Calculated properties

Calculations on an interstitial Ca impurity in hydrogenated silicon carbonitride dielectric (amorphous SiCN:H, [H] = 21 at.%) (for q = +2, averaged over cells with only the lowest-energy site of each counted) with r²SCAN (remark: this method missed its lab check; the glass is a bond-switching model; the guest binds to a flaw of the glass in some cells) yield a distance between Ca and the closest atom of 2.39 Å.
Calculations on Ca_i in amorphous Si2N2O (for q = +2, averaged over cells with only the lowest-energy site of each counted) with r²SCAN (remark: this method missed its lab check; a learned potential made the glass; the guest binds to a flaw of the glass in some cells) yield a distance between Ca and the closest atom of 2.27 Å.